[r2SCAN+rVV10] unsupported (101) nanosheet comprising 4 cationic layers of orthorhombic Pca21-ZrO₂, polar c axis, F⁻ adsorption on the positive face and F-for-O substitution on the negative face, 1 of each per 37 Å² surface cell (remark: not checked against measurements; the k-mesh can miss a band edge): electron affinity (from the bulk band edge, polarization's positive face) = 2.78 eV, electron affinity (from the bulk band edge, polarization's negative face) = 3.47 eV
[r2SCAN+rVV10] freestanding (111)-oriented cubic Fm-3m HfO₂ thin film with a thickness of 5 cation layers, in-plane lattice relaxed, with areas as cut, bare, held to its symmetry (remark: not checked against measurements; keeps its phase only while its symmetry is held; the k-mesh can miss a band edge): electron affinity (from the bulk band edge, mean of both faces) = 2.98 eV
[r2SCAN+rVV10] a free-standing (110) film of 7 cation layers cut from monoclinic (P21/c) Hf0.5Zr0.5O2, Hf and Zr in alternate planes, bare (remark: not checked against measurements; the k-mesh can miss a band edge): electron affinity (from the bulk band edge, face with the higher vacuum level) = 1.96 eV, electron affinity (from the bulk band edge, face with the lower vacuum level) = 1.82 eV